Simulation summary

formula & method & remark & electronic dielectric constant & static dielectric constant \\
\hline
a-AlSiO$_x$N$_y$ (Al:Si = 55:45, O:N = 94:6) & r2SCAN+rVV10 & a learned potential made the glass & 2.56 & 6.37 \\
a-In$_{11}$Si$_{21}$Te$_{68}$ & r2SCAN+rVV10 & a learned potential made the glass & 9.78 & 15.9 \\
a-Zn$_{0.69}$W$_{0.19}$Ge$_{0.12}$O$_{1.5}$ & r2SCAN+rVV10 & a learned potential made the glass & 3.79 & 12.5 \\
a-AlHfO$_x$N$_y$ (Al:Hf = 55:45, O:N = 54:46) & r2SCAN+rVV10 & a learned potential made the glass & 4.65 & 16.3 \\